First-principles data

Formula	Symmetry	Theory	Remark	Result
MgNb2O6	Pbcn	r2SCAN with HSE06 band edges	-	p-type limit of E_F − E_V 2.13 eV
Ba3ZnON2	P4/mmm	r2SCAN with HSE06 band edges	-	p-type limit of E_F − E_V 1.02 eV; n-type Fermi-level limit below the conduction band edge 0.03 eV
Hf3O3N2	Cm	r2SCAN with HSE06 band edges	-	p-type limit of E_F − E_V 2.31 eV; n-type Fermi-level limit below the conduction band edge 1.84 eV
monoclinic aluminum orthoniobate	-	r2SCAN with HSE06 band edges	only lower bounds	p-type limit of E_F − E_V 2.08 eV; n-type Fermi-level limit below the conduction band edge -0.19 eV
Sr2GaNbO6	I4/m	r2SCAN with HSE06 band edges	-	p-type limit of E_F − E_V 1.67 eV; n-type Fermi-level limit below the conduction band edge 0.80 eV
Sr2DyNbO6	P21/c	r2SCAN with HSE06 band edges	only lower bounds	p-type limit of E_F − E_V 1.78 eV; n-type Fermi-level limit below the conduction band edge 0.01 eV